MACE-MPA-0 (machine-learned potential) run on Mg3Zn2O5 (R-3m), Cu substituting for Mg (site 2 of 2), 1 in 12 finished: substitution energy = 4.78 eV
PBEsol run on C54 titanium disilicide, Ta on the Ti site (Ta(Ti)), 1 out of 12 (remark: doubtful: it includes the strain energy of another functional's geometry) finished: substitution energy = 0.18 eV
PBEsol run on SnGeSi (C2/m, no. 12), (001) surface plane, 5.3 Å thick hydrogen-passivated film finished: ionization energy = 5.03 eV
MACE-MPA-0 (machine-learned potential) run on Al₄Ta₃NbO₁₆ (Immm, no. 71) finished: formation energy = -3.01 eV/atom
PBEsol run on In₆P₅Sb (P1, no. 1), Si on the P site (Si(P)) (site 4 of 5), 1 out of 15 finished: substitution energy = 1.42 eV
PBE+D3(BJ) run on SnSiO₄ (Pmn2₁, no. 31), (100) surface plane, 6.0 Å thick film (remark: doubtful: the cells may differ in a second way, such as a distortion that only some of them made, so their differences needn't come from the stated change) finished: calculated smallest direct gap = 1.258 eV
PBEsol run on Ti2CO (R-3m) finished: lattice constant a = 3.008 Å, lattice constant c = 15.03 Å, density = 5.234 g/cm³, mean distance to the nearest neighbour = 2.112 Å, shortest distance between two atoms = 2.082 Å
PBE0@PBE run on Hf3SiO8 (Cmmm), (100) surface, 9.9 Å film finished: calculated band gap = 4.46 eV
PBE+D3(BJ) run on zinc telluride (ZnTe) (F4̄3m, no. 216), neutral H at an interstitial site (Hᵢ), 32 atoms per supercell (remark: doubtful) finished: net spin moment of the cell = 0.009 μB, largest spin moment on one atom = 0.001 μB
PET-MAD-S 1.6 (machine-learned potential) run on MoWN₂ (P6̄m2, no. 187), (112̄0) surface plane, 4.3 Å thick film finished: surface energy = 2.34 J/m2
PBE run on MgCdSSe (P3m1, no. 156), neutral Mg vacancy (V(Mg)), 36-atom supercell, elemental reference states finished: formation energy = 5.10 eV
PBEsol run on GaAlN₂ (P3m1, no. 156), (112̄0) surface plane, 7.9 Å thick film finished: mean distance to the nearest neighbour = 1.862 Å, distance between the film's outermost nuclei = 6.406 Å, shortest distance between two atoms = 1.797 Å
SCAN run on Mg2SiGeO6 (Cm) (remark: doubtful: it includes the strain energy of another functional's geometry) finished: formation energy = -2.58 eV/atom
PBE run on Zr₃TiN₄ (P4/mmm, no. 123), neutral Zr vacancy (V(Zr)) (site 1 of 2), +0.75% biaxial strain in the (001) plane, 32-atom supercell finished: density of states within about 0.4 eV of the Fermi level = 0.364 states/eV per atom
revTPSS run on BaSrTiVO₆ (Pmmm, no. 47) finished: density of states within about 0.4 eV of the Fermi level = 0.222 states/eV per atom, spin polarisation near the Fermi level = 82.90 %
PBEsol run on Al3InO6 (Pc) (remark: doubtful: it includes the strain energy of another functional's geometry) finished: formation energy = -2.77 eV/atom
PW91 run on Ge6Si (C2/m), neutral Si vacancy, 56-atom cell, Si-rich (remark: doubtful: it includes the strain energy of another functional's geometry) finished: formation energy = 1.67 eV
PBE run on NbAsP (Cm, no. 8) finished: volume = 17.4 Å³/atom
PBEsol run on SiGeO4 (C2221) finished: density = 3.126 g/cm³, mean distance to the nearest neighbour = 1.648 Å, lattice constant a = 7.065 Å, lattice constant b = 7.070 Å, lattice constant c = 7.007 Å, mean distance from Si to its 4 nearest neighbours = 1.629 Å
HSE06@PBE run on Sn3S2Se4 (R3), sheet, 1 layer (remark: doubtful) finished: electron affinity = 5.07 eV
RPBE run on Cd₂SeS (Pmn2₁, no. 31), (100) surface plane, 4.3 Å thick film finished: calculated band gap = 2.07 eV
r2SCAN run on InAlN₂ (Cm, no. 8), (010) surface plane, 6.6 Å thick film finished: surface energy = 1.77 J/m2
HSE06 run on scandium oxide (Sc₂O₃) (R3̄c, no. 167), Pb on the Sc site (Pb(Sc)), 3.57% Pb doping finished: calculated widest gap near the Fermi level = 2.657 eV, calculated gap between filled and empty levels = 1.292 eV, net spin moment of the cell = 1 μB, largest spin moment on one atom = 0.160 μB; vs measured: undoped Sc2O3 (cubic, Ia-3): band gap 6.0 eV
PBE run on Au2O3 (Fdd2), N substituting for O (2-fold site), 16.7% N (remark: doubtful) finished: lattice constant a = 10.69 Å, lattice constant b = 13.02 Å, mean distance from the doped site to its 2 nearest neighbours = 1.961 Å